Computed values

Q: What does optB88-vdW//rev-vdW-DF2 give for CH2CH(O)CHCH adsorbed on Mo(110) (remark: the same calculation in rev-vdW-DF2 missed its lab check)?
A: The E_form (ref. CH4(g), H2O(g), H2(g)) is 2.09 eV.

Q: What does rev-vdW-DF2 give for Ru(CH3C(CH2)CHC(CH2)CH2)(EtCp) adsorbed on Ru(10-15)?
A: The adsorbate net charge from Bader charge analysis is -0.71 e, the work-function difference between the surface with and without the adsorbate, one adsorbate per 1.69 nm² is -0.77 eV and the maximum harmonic vibrational wavenumber of the adsorbate is 3136 cm^-1.

Q: What does ωB97M-V//ωB97X-D3(BJ) give for the gas-phase dissociation GaF3(OMe2)⁺ (in loosely held pieces) → GaF2(OMe2)⁺ + F (remark: not checked against measurements)?
A: The reaction energy for dissociation at 0 K is 1.90 eV.

Q: What does RPBE-D3//r2SCAN+rVV10 give for TiI4 adsorbed on amorphous HfO2 with 6.7 OH per nm² (coverage 0.84 per nm², intact) (remark: not checked against measurements; one small patch, and a learned potential made the glass)?
A: The adsorption energy (negative if bound) is -1.76 eV.

Q: What does a mean-field microkinetic model on rev-vdW-DF2 (worse than guessing on published processes) give for plasma-free ALD of Rh metal on Rh(111) with [RhCl(CO)2]2 and Al(CH3)3 (doses: 10 Pa for 2 s then 100 Pa for 10 s, with 5 s purges) (remark: this model missed its lab check; the model has no sink for the precursor's carbon, so any that stays limits growth; no growth of Rh, with solid C favoured; that may be false, as this functional puts deposition too far uphill)?
A: The net areal density of Rh atoms added per cycle at 100 °C is 0.00 atoms/nm², the net areal density of Rh atoms added per cycle at 200 °C is 0.00 atoms/nm², the net areal density of Rh atoms added per cycle at 300 °C is 0.00 atoms/nm² and the net areal density of Rh atoms added per cycle at 400 °C is 0.00 atoms/nm².

Q: What does rev-vdW-DF2 give for gaseous Cu(C7H11N2)2 (C7H11N2 has SMILES CC([NH-])=CC1=NCCC1) (from the crystal with space group P-1, 2 formula units per primitive cell)?
A: The molecular dipole moment is 0.42 D, the lowest normal-mode frequency (harmonic) is 30 cm^-1 and the mean Cu–N bond distance is 1.952 Å.

Task: estimate the HSE06 result for Ce-doped monoclinic ZrO2 (space group P21/c), 6.25% of cation sites, with the dopants filling adjacent cation planes one after another normal to the b axis of the polar phase (fully relaxed Zr30Ce2O64 supercell) (remark: not checked against measurements).
Answer: direction-averaged optical permittivity 4.57

Task: estimate the one-shot HSE06 on r2SCAN+rVV10 orbitals and geometries result for an isolated slab with 10 metal-atom layers built from bulk P42/nmc ZrO2 in the (112) orientation (clean slab, indexed to a 3.6 × 3.6 × 5.2 Å bulk cell) (remark: not checked against measurements).
Answer: surface formation energy (mean of both faces) 1.53 J/m², E − E(bulk monoclinic P21/c) 450.8 meV per cation and E(parent bulk) − E(monoclinic P21/c bulk) 96.6 meV per cation

Task: estimate the LAK on r2SCAN geometries result for 3C-SiC (F-43m) with P on 0.926% of the C sites (4.5×10²⁰ cm⁻³) (periodic array of neutral dopants, at the undoped r2SCAN lattice, no spin-orbit coupling) (remark: the same calculation in HSE06 missed its lab check).
Answer: calculated change in the gap between the host-like VBM and CBM on doping -0.049 eV

Task: estimate the HSE06 on r2SCAN geometries result for an O atom (bonded to 1 In, 1 Ga and 2 Zn; 3.32 Å from the defect) at an O vacancy (charge 0; the missing O was bonded to 1 In and 3 Zn; nearest metals Zn at 1.6 Å, In at 1.7 Å, Zn at 1.8 Å, Zn at 2.8 Å and Zn at 3.3 Å) in am-InGaZnO4 (remark: such values missed their lab check; a learned potential made the glass; includes a lasting rearrangement of the glass).
Answer: ¹⁷O quadrupole coupling constant (C_Q) -2.39 MHz

Q: What does optB88-vdW//rev-vdW-DF2 give for cyclo-CH2CH2CH2CH2CH2CH2CH2CH2_ads at the Cu(111) surface (remark: the same calculation in rev-vdW-DF2 missed its lab check on binding energies)?
A: The free energy of adsorption with harmonic vibrational contributions at 200 °C and 10 Pa is 0.41 eV, the free energy of adsorption with harmonic vibrational contributions at 300 °C and 10 Pa is 0.66 eV and the free energy of adsorption with harmonic vibrational contributions at 400 °C and 10 Pa is 0.90 eV.

Q: What does rev-vdW-DF2//r2SCAN+rVV10 give for the reaction SiMe3(NMe2) → SiMe3* + NMe2* (dissociative adsorption) on adsorbate-free W(110) (1.13 nm² supercell) (remark: not checked against measurements)?
A: The adsorption energy before reaction (negative if bound) is -1.11 eV and the reaction energy relative to the separated reactants is -2.18 eV.

Q: What does optB88-vdW//rev-vdW-DF2 give for SiFI3 adsorbed on the (111) facet of CoSi2 with Si as the terminating layer (remark: the same calculation in rev-vdW-DF2 missed its lab check on binding energies)?
A: The free energy of adsorption with harmonic vibrational contributions at 200 °C and 10 Pa is 0.56 eV, the free energy of adsorption with harmonic vibrational contributions at 300 °C and 10 Pa is 0.83 eV and the free energy of adsorption with harmonic vibrational contributions at 400 °C and 10 Pa is 1.10 eV.

Q: What does r2SCAN+rVV10 give for a (10-10) slab in vacuum with 6 cation layers cleaved from bulk wurtzite ZnO (space group P6_3mc) (2×1 cell, with 1 × (O replaced by 2 F) on each face per 34 Å² cell) (remark: not checked against measurements)?
A: The effective co-ordination number of cation layer 1, counting inwards from each face and averaging the two is 3.9, the effective co-ordination number of cation layer 2, counting inwards from each face and averaging the two is 4.0 and the effective co-ordination number of cation layer 3, counting inwards from each face and averaging the two is 4.0.

Task: estimate the r²SCAN result for F on O's site in amorphous Ga2O3 (at an O site originally bonded to Ga at 1.79 Å, Ga at 1.86 Å, Ga at 1.98 Å, Fermi level at the conduction band minimum, against ½F2 and ½O2) (remark: a learned potential made the glass; not checked against measurements; one site in one model; the ion has left its site, so it's more like an interstitial near a neutral vacancy).
Answer: E_form, charge state -1 0.79 eV

Task: estimate the B2GP-PLYP-D3(BJ)//ωB97X-D3(BJ) result for the gas-phase dissociative ionization e⁻ + OsMe2 → OsMe + CH3⁺ + 2 e⁻ (remark: not checked against measurements).
Answer: thermodynamic energy threshold E_thr at 0 K 12.48 eV

Q: What does HSE06 on r2SCAN geometries give for an O atom (bonded to 3 In; 2.93 Å from the defect) at an O vacancy holding one H (charge -1; as H on metal; the missing O was bonded to 3 In and 1 Zn; nearest metals In at 2.0 Å, In at 2.1 Å, Zn at 2.3 Å, In at 2.5 Å and Zn at 3.3 Å) in amorphous In-Ga-Zn-O (In:Ga:Zn = 2:1:1) (remark: such values missed their lab check; a learned potential made the glass; it may ionize in a larger cell; metals trap two of the electrons, and in HSE06 such forms are almost never as stable as charge +1; includes a lasting rearrangement of the glass)?
A: The ¹⁷O quadrupole coupling constant (C_Q) is 4.89 MHz.

Task: estimate the r2SCAN+rVV10 result for one Kr atom in phosphosilicate glass with one P to eight Si (modelled as Si32P4O74) (at one cell's bottleneck, in a ring of 9 Si, 1 P and 10 O atoms, centred 2.29 Å from the nearest atom of the undisturbed glass, closest contact Kr to O 2.78 Å) (remark: the glass is a bond-switching model).
Answer: hop length 6.6 Å, maximum host-atom displacement between the endpoints of the migration step 0.3 Å, migration energy Em for that individual jump from its shallower side, computed with coarser settings 1.21 eV and single-jump Ea from the more stable side (coarser settings) 1.52 eV

Q: What does r2SCAN on HSE06 geometries give for the vacancy–F complex (V_Si–F_i) in diamond cubic Si (charge -1, spin 1, about C3v symmetry, nucleus: Si with 4 Si at 2.35 to 2.36 Å, 3.89 Å from the atom with the most spin, mean of 3 alike) (remark: the isotropic part lacks core polarization)?
A: The ²⁹Si Fermi contact term is -12.7 MHz and the anisotropic part b of the silicon-29 hyperfine interaction (where A∥ = a + 2b) is -1.56 MHz.

Task: estimate the transition-state theory on rev-vdW-DF2//r2SCAN+rVV10 result for the reaction O-H* + Hf(NEtMe)4 → O-Hf(NEtMe)3* + HNEtMe (Hf(NEtMe)4 = tetrakis(ethylmethylamido)hafnium) at a full inhibitor layer of (dimethylamino)trimethylsilane (bound by SiMe3(NMe2) + H* → SiC3H9* + C2H7N; 2.8 per nm²), less one molecule per cell, on a-SiO2 slab with 4.1 surface OH per nm² (at a gas pressure of 10 Pa, in a 1.45 nm² simulation cell) (remark: not checked against measurements; from a constrained structure, not a true saddle; one patch of a glass that a learned potential made; the slab has a lower form; with estimated vibrations).
Answer: Arrhenius Ea of the reaction from the adsorbed state at 250 °C 0.50 eV, log10 k_fwd (k_fwd in s⁻¹, adsorbed reactant) at 250 °C 3.9, log10 of the reverse rate constant in s⁻¹ at 250 °C -0.1 and base-10 logarithm of the reactive sticking coefficient, 250 °C -10.4

Q: What does r2SCAN+rVV10 give for SiH3 adsorbed on bare Ir(111) (coverage 0.98 per nm², intact) (remark: at best metastable, as a reacted form is lower in r2SCAN+rVV10)?
A: The shortest interfacial Si-Ir bond, adsorbate Si to substrate Ir is 2.38 Å and the largest change in Si-H bond length on adsorption is 0.011 Å.

Q: What does r²SCAN give for an O atom (neighbours Ga at 1.82 Å (which has 4 O), Ga at 1.85 Å (5 O), Zn at 2.10 Å (5 O); 3.34 Å from the defect) at an O vacancy holding one H (charge +1; as H on metal; the missing O was bonded to 2 In and 2 Zn; nearest metals In at 2.1 Å, In at 2.3 Å, Zn at 2.5 Å, Zn at 3.1 Å and In at 3.7 Å) in amorphous In-Ga-Zn-O (In:Ga:Zn = 2:1:2) (remark: not checked against measurements; a learned potential made the glass; without the cell's charged background, about 0.2 eV higher per unit of positive charge; with the core hole its sign may differ)?
A: The O 1s BE shift (initial state only) vs. mean O BE of the defect-free film is -0.51 eV and the initial-state ΔBE(O 1s) vs. the same atom without the defect is -0.53 eV.

Q: What does PBEsol give for Pca2₁ HfO2 with 6.25% Al on cation sites, compensated by vacancies on 1.56% of O sites ((111) film, equibiaxial strain +1%, one SQS realization, cell contents Hf30Al2O63) (remark: not checked against measurements)?
A: The unit-cell dimension a is 5.247 Å, the b is 5.009 Å and the unit-cell edge c is 5.038 Å.

Q: What does r2SCAN + T-matrix and Boltzmann transport give for a Cl-for-O substitution in c-In2O3 (1E20 defects/cc, defect charge +1, free-carrier scattering off) (remark: this method missed its lab check on dopants that give free carriers)?
A: The avg. phonon-defect scattering rate (ΔM only, f = 0.5 THz) is 0.00044 ns⁻¹, the avg. phonon-defect scattering rate (ΔM only, f = 1 THz) is 0.0069 ns⁻¹, the avg. phonon-defect scattering rate (ΔM only, f = 1.5 THz) is 0.035 ns⁻¹, the avg. phonon-defect scattering rate (ΔM only, f = 2 THz) is 0.11 ns⁻¹, the avg. phonon-defect scattering rate (ΔM only, f = 3 THz) is 0.42 ns⁻¹ and the avg. phonon-defect scattering rate (ΔM only, f = 4 THz) is 0.56 ns⁻¹.